DFT results

formula & case & method & remark & result \\
\hline
ScCp adsorbed on Sc/Si-terminated ScSi(010) (axes c < a < b) & - & rev-vdW-DF2 & this method missed its lab check; the program warned about an electronic state & E_f [reference phases: Sc(s), CH4(g), H2(g)] 4.53 eV \\
amorphous gallium zinc oxide (Ga:Zn = 1:5 in atomic ratio) with interstitial oxygen & at a site where it rests at charge 0 as a peroxide ion, with O bonded to Ga at 1.94 Å, Zn at 2.05 Å, Zn at 2.23 Å, and O bonded to Zn at 1.97 Å, Zn at 2.14 Å, Fermi level at the conduction band minimum, against ½O2 & DD-PBE0 & a learned potential made the glass; not checked against measurements, and a related check on crystals missed; one site in one model & formation energy of the defect in the 0 charge state 0.91 eV; formation energy of the defect in the -2 charge state -2.22 eV \\